Calculated properties

1. α-cristobalite SiO2(101) with 4.9 Q3 silanols (single Si-OH) per nm², reaction O-H* + Co(EtCp)2 → O-Co(EtCp)* + EtCpH (first ligand exchange), periodic surface cell, 1.63 nm²: RPBE//r2SCAN+rVV10 (remark: not checked against measurements; its electronic state is in doubt) reaction energy with both reactants and products at infinite separation 1.03 eV, reaction energy from separated reactants to separated products, best site found 1.10 eV, energy cost of desorbing the gaseous product from the surface -0.33 eV
2. Si(100)-(2×1) slab with one OH at the same end of every dimer in a row and one H at the opposite end, O atom (in a molecule with no bond to the surface; bonded to H and C; donating an H bond to O) of intact adsorbed CF3COOH, adsorbed at an areal density of 0.85/nm²: r2SCAN ΔSCF on r2SCAN+rVV10 geometries (remark: not checked against measurements; the surface is metastable, as it has a lower form; at best metastable, as a reacted form is lower) ΔBE_i(O 1s) vs. gas-phase CF3COOH, O bonded to H and C -0.79 eV
3. N dangling bond (backed by two Si) with added Cl near the interface of nitrided SiO2 on Si(001), depth in a-SiO2 = 2.0 Å, relative to interface 2: HISS (remark: one site in one model; the site was built around H, so may be tight; a lower structure may be missing; not checked against measurements) passivation energy E_pass vs. molecular Cl2 (E_F = E_v + E_g/2 of Si, exothermic if negative) 0.48 eV, energy change on passivation by HCl, giving off 1/2 H2, with the Fermi level at the centre of the silicon band gap (negative if energy is released) 1.50 eV
4. F at the Cu(111)/TiN(111) coincidence interface with Ti-terminated TiN, solute coverage 1 atom per 0.66 nm², 4:3 coincidence cell, 30° rotation, TiN strained -2.4% and -2.4%: r2SCAN (remark: this method missed its lab check; an idealized interface, with no sites tried inside the TiN; the conductor would break within itself first) Rice-Wang strengthening energy per solute atom (positive = strengthening, negative = embrittling), solute remaining on the TiN surface -3.11 eV, shift in the work of separation per unit interface area due to segregation, for cleavage leaving the solute on TiN -0.75 J/m^2
5. amorphous ternary oxide containing indium and zinc in a mole ratio of 2 to 1, O atom (neighbours In at 2.09 Å (which has 5 O), In at 2.15 Å (6 O), In at 2.18 Å (5 O), In at 2.31 Å (6 O); 2.48 Å from the defect) at an O vacancy (charge +2; the missing O was bonded to 4 In; nearest metals In at 2.1 Å, In at 2.3 Å, In at 2.5 Å, In at 2.6 Å and In at 3.3 Å): LAK ΔSCF on r2SCAN geometries (remark: not checked against measurements; a learned potential made the glass; without the cell's charged background, about 0.2 eV higher per unit of positive charge) O 1s core-level binding energy shift relative to the O average in the defect-free film 0.12 eV
6. Mo substituting for Si at the coincidence interface of C54 TiSi2(001) with Si-terminated 3C-SiC(111), 1 solute per 0.59 nm², 3:7 surface-cell coincidence, twist 10.7°, SiC strain 1.6% and 1%, axes set so that a < b < c: r2SCAN (remark: not checked against measurements; an idealized interface, with no sites tried inside the SiC; includes a transfer of charge that parted faces wouldn't have) segregation energy at the SiC fracture surface relative to substitutional solute in bulk TiSi2 (negative if favourable) 0.28 eV
7. Zr4Al3 (No. 191), (N_i + Vac_Al) complex: RPBE (remark: not checked against measurements) formation energy relative to the most stable N site in the extreme Zr-rich limit, where a native defect has zero formation energy 0.45 eV, formation energy relative to the most stable N site in the extreme Al-rich limit, where a native defect has zero formation energy 2.03 eV, formation energy above that of the most favorable N site, for chemical potentials at the middle of their allowed range 1.24 eV
8. substitutional La on the Ti site in the TiN(001)/m-HfO2(010)/TiN(001) MIM stack, O-rich by 7.5 per nm², at interface 1, in the electrode monolayer next to the oxide, with 5 N–defect and 1 O–defect bonds, 9.4×10¹³ cm⁻²: r2SCAN (remark: one site in one model; not checked against measurements) defect formation energy (DFE) at the electrode's E_F, w.r.t. La(dhcp) and Ti(hcp) 0.31 eV
9. aluminum nitride (AlN), (Ga_Al + N_i) complex, ground-state configuration in each charge state: HSE06 (remark: not checked against measurements) relaxation volume in charge state +1 with the Fermi level at the valence band maximum 13.5 Å3, relaxation volume ΔV_rel of the +1 charge state, Fermi energy at the conduction band edge 20.5 Å3, dΔE_f/dε for (001) in-plane biaxial strain (positive in tension), q = +1, ε_F = 0 at the VBM -160 meV/%, strain derivative of the defect formation energy for uniaxial stress along [100] (tensile strain positive), charge state +1, E_F at the VBM, minimum over defect orientations -77 meV/%, max ∂E_form/∂ε for [100] uniaxial stress, tension positive, maximum taken over orientations, charge state q = +1, ε_F = VBM -16 meV/%
10. monoclinic gallium oxide, Se_O, off-site Se on a threefold O site with two octahedral Ga neighbors, q = +2, 1×10²⁰ cm⁻³ defects, no phonon scattering by free carriers, axes labeled so that b < c < a: PBEsol (partly with r2SCAN force constants) + T-matrix and Boltzmann transport (remark: the same calculation in r2SCAN missed its lab check on dopants that give free carriers; the defect's scattering is probably a little low) lattice thermal conductivity along the a axis at 300 K 9.43 W m-1 K-1, b-axis lattice thermal conductivity κ_lat at 300 K 14.0 W m-1 K-1, lattice thermal conductivity perpendicular to the ab plane at 300 K 12.0 W m-1 K-1
11. Ru2Al3 (No. 139), vacancy-assisted Na migration, occupying the Ru lattice site, associated with a missing Ru atom: PBEsol on r2SCAN geometries (remark: not checked against measurements) solute–vacancy binding energy (positive = attractive) 0.79 eV
12. ZnO (P63mc), Cd on Zn's site at the threading screw (c-type) dislocation, Burgers vector [0001], line along [0001], lowest core structure found, one defect per 10.4 Å of line: HSE06 on r2SCAN geometries (remark: the same calculation in r2SCAN missed its lab check in Si) defect–dislocation interaction energy, attraction counted as positive, Fermi energy 0.39 eV above the valence band edge 1.30 eV, defect–dislocation interaction energy, attraction counted as positive, Fermi energy 2.42 eV above the valence band edge 1.14 eV